Simulation summary

Formula	Case	Method	Remark	Oxygen-17 quadrupolar coupling C_Q [MHz]
InGaZnO4 in a low-density amorphous state at 4.75 g/cm³	O atom (bonded to 1 Ga and 2 Zn; 3.64 Å from the defect) at interstitial H (charge -1; as a hydroxyl; nearest metals Zn at 2.5 Å, In at 2.9 Å, Ga at 3.3 Å, Ga at 3.4 Å and Zn at 3.6 Å)	HSE06 on r2SCAN geometries	such values missed their lab check; a learned potential made the glass; it may ionize in a larger cell; metals trap two of the electrons, and in HSE06 such forms are almost never as stable as charge +1	5.70